DFT results

According to r2SCAN, an isolated [110] nanowire with a diameter of 0.8 nm, made of tungsten (space group #229) (14 atoms per unit cell) (remark: magnetic here, unlike the bulk, perhaps spuriously; functionals differ widely on its moments; another spin state competes) has a largest atomic magnetic moment of 0.10 μB, a lowest atomic magnetic moment (negative if opposed to the largest) of -0.01 μB and a net sum of the atomic magnetic moments (per 14-atom cell) of 0.72 μB.
At the PBEsol on rescaled r2SCAN geometries level, an isolated [110] nanowire with a diameter of 0.63 nm, made of iridium (space group #225) (6 atoms per unit cell) (remark: the relaxation wasn't fully converged; functionals differ widely on its moments) shows a largest atomic magnetic moment of 0.00 μB.
According to r2SCAN, cleavage fracture along a (111) sheet of N_i defects in rhodium (space group #225) (4.0 N atoms/nm² (1 per 4 primitive surface cells), charge-neutral supercell, cleaved between atomic layers 2.19 Å apart) has a largest atomic magnetic moment (at a rigid opening of 0.9 Å) of 0.30 μB, a largest atomic magnetic moment (at a rigid opening of 1.4 Å) of 0.47 μB, a largest atomic magnetic moment (at a rigid opening of 2.2 Å) of 0.52 μB and a largest atomic magnetic moment (rigidly separated, far apart) of 0.57 μB.
According to r2SCAN, an isolated [110] nanowire with a diameter of 0.62 nm, made of copper dialuminide (space group #140) (18 atoms/cell, cell formula Al₁₂Cu₆) (remark: magnetic here, unlike the bulk, perhaps spuriously; another spin state competes) has a largest atomic magnetic moment of 0.02 μB, a lowest atomic magnetic moment (negative if opposed to the largest) of 0.00 μB and a net sum of the atomic magnetic moments (per 18-atom cell) of 0.18 μB.
According to PBEsol on rescaled r2SCAN geometries, an isolated [100] nanowire with a diameter of 1.21 nm, made of cobalt monosilicide (space group #198) (48 atoms/cell, cell formula Co₂₄Si₂₄) (remark: functionals differ widely on its moments) has a largest atomic magnetic moment of 0.45 μB, a lowest atomic magnetic moment (negative if opposed to the largest) of -0.45 μB and a net sum of the atomic magnetic moments (per 48-atom cell) of 1.31 μB.
According to RPBE on rescaled PBEsol geometries, a free-standing 1.19 nm thick (0001) film of Co (space group P63/mmc) (6 atomic layers) (remark: a lower magnetic state may have been missed) has a largest atomic magnetic moment of 1.77 μB, a lowest atomic magnetic moment (negative if opposed to the largest) of 1.68 μB and a net sum of the atomic magnetic moments (per 6-atom cell) of 10.30 μB.
According to RPBE on rescaled r2SCAN geometries, a freestanding 1.24-nm-thick (111)-oriented thin film of copper (space group #225) (6 atomic layers thick, top surface covered by an ordered oxygen overlayer at 9 atoms nm⁻²) (remark: functionals differ widely on its moments) has a largest atomic magnetic moment of 0.00 μB.
At the PBEsol level, a freestanding 1.27-nm-thick (100)-oriented thin film of cobalt aluminide (space group #221) (9 atomic layers, symmetric Al termination) shows a largest atomic magnetic moment of 0.49 μB, a lowest atomic magnetic moment (negative if opposed to the largest) of 0.00 μB and a net sum of the atomic magnetic moments (per 9-atom cell) of 1.30 μB.
At the r2SCAN level, (111) cleavage of titanium aluminide (space group #123) (L1_0 structure, cleaved at an interlayer spacing of 2.31 Å, mixed Ti-Al termination on both surfaces) (remark: r2SCAN probably overstates the clean faces' magnetism) shows a largest atomic magnetic moment (at a rigid opening of 1.9 Å) of 0.96 μB, a largest atomic magnetic moment (at a rigid opening of 2.6 Å) of 0.97 μB, a largest atomic magnetic moment (at a rigid opening of 3.6 Å) of 0.98 μB and a largest atomic magnetic moment (rigidly separated, far apart) of 0.98 μB.
According to RPBE on rescaled r2SCAN geometries, an isolated [0001] nanowire with a diameter of 0.87 nm, made of tantalum nitride (space group #187) (16 atoms/cell, cell formula Ta₈N₈) has a largest atomic magnetic moment of 0.38 μB, a lowest atomic magnetic moment (negative if opposed to the largest) of -0.30 μB and a net sum of the atomic magnetic moments (per 16-atom cell) of 0.25 μB.
According to PBEsol on rescaled r2SCAN geometries, a freestanding 1.05-nm-thick (110)-oriented thin film of ruthenium aluminide (space group #221) (5 atomic layers thick, top surface covered by an ordered nitrogen overlayer at 7.9 atoms nm⁻²) (remark: functionals differ widely on its moments) has a largest atomic magnetic moment of 0.00 μB.
At the RPBE on rescaled r2SCAN geometries level, an isolated [101̄0] nanowire with a diameter of 0.48 nm, made of osmium (space group #194) (6 atoms per unit cell) shows a largest atomic magnetic moment of 0.92 μB, a lowest atomic magnetic moment (negative if opposed to the largest) of 0.17 μB and a net sum of the atomic magnetic moments (per 6-atom cell) of 4.02 μB.
According to r2SCAN, a free-standing 1.26 nm diameter [110] nanowire of MoSi2 (space group I4/mmm) (42 atoms per repeat, as Mo14Si28) (remark: magnetic here, unlike the bulk, perhaps spuriously; functionals differ widely on its moments; its moments gain little, and may vanish with more k-points) has a largest atomic magnetic moment of 1.13 μB, a lowest atomic magnetic moment (negative if opposed to the largest) of -0.21 μB and a net sum of the atomic magnetic moments (per 42-atom cell) of 2.86 μB.
At the RPBE on rescaled r2SCAN geometries level, a freestanding 2.35-nm-thick (101̄0)-oriented thin film of ruthenium (space group #194) (20 atomic layers thick, outermost Ru layer on each side 0.78 Å from the subsurface layer before relaxation) (remark: functionals differ widely on its moments) shows a largest atomic magnetic moment of 0.26 μB, a lowest atomic magnetic moment (negative if opposed to the largest) of -0.26 μB and a net sum of the atomic magnetic moments (per 20-atom cell) of 0.00 μB.
At the r2SCAN level, a free-standing 0.45 nm diameter [010] nanowire of TiSi (space group Pnma) (4 atoms per repeat, as Ti2Si2) (remark: a lower magnetic state may have been missed; magnetic here, unlike the bulk, perhaps spuriously) shows a largest atomic magnetic moment of 1.24 μB, a lowest atomic magnetic moment (negative if opposed to the largest) of -0.02 μB and a net sum of the atomic magnetic moments (per 4-atom cell) of 2.44 μB.
According to PBEsol on rescaled r2SCAN geometries, a free-standing 0.62 nm thick (111) film of NiSi2 (space group Fm-3m) (6 atomic layers, both faces Si-terminated and cut 0.78 Å above the next Ni layer, with 8 H atoms/nm² adsorbed in an ordered layer on the top face) has a largest atomic magnetic moment of 0.07 μB, a lowest atomic magnetic moment (negative if opposed to the largest) of 0.00 μB and a net sum of the atomic magnetic moments (per 7-atom cell) of 0.15 μB.
According to r2SCAN, an isolated [100] nanowire with a diameter of 0.43 nm, made of Ru₂Si (space group #62) (6 atoms/cell, cell formula Ru₄Si₂) (remark: magnetic here, unlike the bulk, perhaps spuriously) has a largest atomic magnetic moment of 1.40 μB, a lowest atomic magnetic moment (negative if opposed to the largest) of -0.03 μB and a net sum of the atomic magnetic moments (per 6-atom cell) of 2.90 μB.
According to RPBE on rescaled r2SCAN geometries, an isolated [111] nanowire with a diameter of 0.42 nm, made of Mo₃Al (space group #223) (8 atoms/cell, cell formula Al₂Mo₆) (remark: partly reconstructed from the ideal cut; functionals differ widely on its moments; its moments gain little, and may vanish with more k-points) has a largest atomic magnetic moment of 0.26 μB, a lowest atomic magnetic moment (negative if opposed to the largest) of -0.15 μB and a net sum of the atomic magnetic moments (per 8-atom cell) of 0.03 μB.
According to RPBE on rescaled r2SCAN geometries, a free-standing 0.67 nm thick (111) film of Nb (space group Im-3m) (7 atomic layers) (remark: functionals differ widely on its moments) has a largest atomic magnetic moment of 0.00 μB.
According to RPBE on rescaled r2SCAN geometries, an isolated [111] nanowire with a diameter of 0.56 nm, made of ruthenium monosilicide (space group #221) (10 atoms/cell, cell formula Ru₅Si₅) has a largest atomic magnetic moment of 0.32 μB, a lowest atomic magnetic moment (negative if opposed to the largest) of -0.01 μB and a net sum of the atomic magnetic moments (per 10-atom cell) of 0.98 μB.
At the RPBE on rescaled r2SCAN geometries level, a freestanding 1.11-nm-thick (0001)-oriented thin film of molybdenum phosphide (space group #187) (7 atomic planes, Mo termination on each side, ordered F adsorption on the top surface at 5.5 atoms nm⁻²) (remark: functionals differ widely on its moments) shows a largest atomic magnetic moment of 0.00 μB.
At the PBEsol on rescaled r2SCAN geometries level, an isolated [110] nanowire with a diameter of 0.78 nm, made of scandium trialuminide (space group #221) (16 atoms/cell, cell formula Al₁₂Sc₄) (remark: functionals differ widely on its moments; its moments gain little, and may vanish with more k-points) shows a largest atomic magnetic moment of 0.00 μB.
At the r2SCAN level, an isolated [110] nanowire with a diameter of 0.83 nm, made of tantalum (space group #229) (14 atoms per unit cell) (remark: magnetic here, unlike the bulk, perhaps spuriously; functionals differ widely on its moments) shows a largest atomic magnetic moment of 0.40 μB, a lowest atomic magnetic moment (negative if opposed to the largest) of -0.39 μB and a net sum of the atomic magnetic moments (per 14-atom cell) of 0.02 μB.
According to RPBE on rescaled r2SCAN geometries, an isolated [100] nanowire with a diameter of 0.62 nm, made of iridium monosilicide (space group #62) (12 atoms/cell, cell formula Ir₆Si₆) (remark: functionals differ widely on its moments) has a largest atomic magnetic moment of 0.33 μB, a lowest atomic magnetic moment (negative if opposed to the largest) of 0.00 μB and a net sum of the atomic magnetic moments (per 12-atom cell) of 0.80 μB.